pristine Ir(111), surface Ir atom (bonded to 9 Ir, and to S of the adsorbate; 0.1 Å above the adsorbate-free surface's top heavy atom; one of 2 alike) beside reacted SOCl2 (split into OS (on Ir) and 2 × Cl (on Ir)), adsorbate coverage of 0.98 per nm² by r²SCAN on r²SCAN+rVV10 geometries (remark: other products may be lower) => initial-state Bader charge of Ir (no core hole) -0.01 e, net Bader charge of the core-ionized iridium atom, core-hole charge included -0.16 e, initial-state ΔBE(Ir 4f7/2) range across like atoms (max − min) 0.08 eV
Ag in No. 225, Ir_Ag at the (111) intrinsic stacking fault by r²SCAN (VASP) => net atomic charge of Ir from Bader analysis, site nearest the fault plane -0.5 e, d_min(Ir–Ag) at the site closest to the fault plane 2.864 Å, off-center displacement of Ir at the site closest to the fault plane 0.01 Å, Bader charge on Ir in the bulk-like region far from the fault -0.5 e, shortest nearest-neighbour distance d(Ir–Ag) at a site remote from the fault 2.864 Å, distance of the Ir atom from its ideal site in the bulk-like region far from the fault 0.00 Å
interstitially incorporated Ir in amorphous HfO2, charge state 0, averaged over the lowest-energy site in each cell by r²SCAN (remark: a learned potential made the glass) => Bader charge of Ir 0.03 e, spin moment of the whole cell (N↑ − N↓) 1 Bohr magnetons
monoclinic HfO2 in P21/c, interstitial Ir, charge -1, atom: Ir with 4 O at 2.00 to 2.55 Å and 5 Hf at 2.59 to 2.80 Å, part of the defect by r²SCAN => ground-state partial charge on iridium from Bader analysis -0.31 e
interstitially incorporated Ir in amorphous Al2O3, charge state 0, averaged over the lowest-energy site in each cell by r²SCAN (remark: a learned potential made the glass) => Bader charge of Ir -0.30 e, spin moment of the whole cell (N↑ − N↓) 1 Bohr magnetons
one iridium atom on an unsupported 1H-WSe2 monolayer with two neighbouring selenium vacancies on the upper side, adsorbed from above by r²SCAN+rVV10 => Bader charge of Ir -0.63 e, μ_Ir (Hirshfeld) 0.47 Bohr magnetons, spin moment of the whole cell (N↑ − N↓) 1 Bohr magnetons, d_min(Ir–W) 2.38 Å, d_min(Ir–Se) 2.58 Å
one iridium atom on an unsupported 1H-WS2 monolayer with two neighbouring sulfur vacancies on the upper side, adsorbed from above by r²SCAN+rVV10 => Bader charge of Ir -0.43 e, μ_Ir (Hirshfeld) 0.68 Bohr magnetons, spin moment of the whole cell (N↑ − N↓) 1 Bohr magnetons, d_min(Ir–W) 2.47 Å
interstitially incorporated Ir in amorphous W50Si20N30, geometry-optimized from the largest cavities, site average by r²SCAN (remark: a learned potential made the glass) => Bader charge of Ir at rest -1.25 e, V_Bader(Ir) at the energy minimum 19.2 Å3, local magnetic moment of Ir in the relaxed position 0.0 Bohr magnetons, nearest-neighbour distance from Ir at its equilibrium position 2.21 Å
Ir/1T-HfSe2 monolayer with one upper-face Se monovacancy (one Ir atom, no substrate), adsorbed from above by r²SCAN+rVV10 => Bader charge of Ir -1.15 e, d_min(Ir–Hf) 2.52 Å
iridium in place of an ruthenium atom in amorphous Ru46W28N26, sample mean, one value per site by r²SCAN (remark: a learned potential made the glass) => Bader charge of Ir -0.32 e, Bader volume of Ir 16.0 Å3, atomic magnetic moment of Ir 0.0 Bohr magnetons, minimum interatomic distance to Ir 2.04 Å
interstitially incorporated Ir in amorphous TiN, geometry-optimized from the largest cavities, site average by r²SCAN (remark: a learned potential made the glass) => Bader charge of Ir at rest -0.66 e, V_Bader(Ir) at the energy minimum 19.4 Å3, local magnetic moment of Ir in the relaxed position 0.0 Bohr magnetons, nearest-neighbour distance from Ir at its equilibrium position 2.02 Å
Ir/GaS monolayer with one upper-face S monovacancy (one Ir atom, no substrate), adsorbed state for incidence from below by r²SCAN+rVV10 => Bader charge of Ir 0.12 e, μ_Ir (Hirshfeld) 0.79 Bohr magnetons, spin moment of the whole cell (N↑ − N↓) 1 Bohr magnetons, d_min(Ir–S) 2.32 Å
interstitially incorporated Ir in amorphous Ta40W35Si25, geometry-optimized from the largest cavities, site average by r²SCAN (remark: a learned potential made the glass) => Bader charge of Ir at rest -1.99 e, V_Bader(Ir) at the energy minimum 20.7 Å3, local magnetic moment of Ir in the relaxed position 0.0 Bohr magnetons, nearest-neighbour distance from Ir at its equilibrium position 2.36 Å
iridium in place of an ruthenium atom in amorphous Ru50Ti50, sample mean, one value per site by r²SCAN (remark: a learned potential made the glass) => Bader charge of Ir -1.59 e, Bader volume of Ir 21.8 Å3, atomic magnetic moment of Ir 0.0 Bohr magnetons, minimum interatomic distance to Ir 2.51 Å
Ir/InSe monolayer with one upper-face Se monovacancy (one Ir atom, no substrate), adsorbed state for incidence from below by r²SCAN+rVV10 => Bader charge of Ir -0.37 e, μ_Ir (Hirshfeld) 0.50 Bohr magnetons, spin moment of the whole cell (N↑ − N↓) 1 Bohr magnetons, d_min(Ir–Se) 2.31 Å, d_min(Ir–In) 2.53 Å